Simulation summary

We ran RPBE//rev-vdW-DF2 on the reaction Ir(EtCp)(chd)* + O* → Ir(chd)* + cyclo[C(CH2CH3)(O)CHCHCHCH]* on Ir(100) (chd: 1,3-cyclohexadiene) (remark: an adsorbed state has a lower form, perhaps behind a barrier; DFT didn't follow the whole path) and found that its activation barrier from the separately adsorbed reactants is 0.67 eV.